DFT results

wurtzite ZnO(0001) with a bridging hydroxyl coverage of 5.6 OH/nm², reaction O-ZnEt* + N2O → O-Zn(OEt)* + N2 (oxidant's insertion; following O-H* + ZnEt2 → O-ZnEt* + C2H6; the grafted Zn is bonded to one O and one OH of the surface), 1.08 nm² cell
functional: r2SCAN+rVV10
remark: the polar slab has an unscreened field
length of the newly formed Zn-O bond in the product: 1.82 angstrom
length of the newly formed C-O bond in the product: 1.40 angstrom

bixbyite In$_{2}$O$_{3}$(111) with a bridging hydroxyl coverage of 3.4 OH/nm², reaction O-ZnEt* + H2O → O-Zn(OH)* + C2H6 (co-reactant's ligand exchange; following O-H* + ZnEt2 → O-ZnEt* + C2H6; the grafted Zn is bonded to one O and one OH of the surface), 1.78 nm² cell
functional: r2SCAN+rVV10
length of the newly formed Zn-O bond in the product: 1.89 angstrom